With PET-OMat-S (machine-learned potential), we obtain for a neutral Sb-on-Hf antisite (15-fold site) in Hf10PtSb5 (C2) (32-atom cell, from the pure elements) a formation energy E_f of 1.32 eV.